Simulation summary

compound  case  theory  Ge 4s character of the excess-electron orbital in the relaxed anion [%]  Ge 4p character of the excess-electron orbital in the relaxed anion [%]  F 2p character of the excess-electron orbital in the relaxed anion [%]  O 2p character of the excess-electron orbital in the relaxed anion [%]  fraction of the excess-electron orbital not spanned by the occupied free-atom shells at the anion equilibrium geometry [%]  excess-electron orbital RMS radius (optimised anion) [Å]
gaseous GeF2(OH)2  name: difluorodihydroxygermane  ωB97M-V//ωB97X-D3(BJ)  32  24  20  14  6  1.8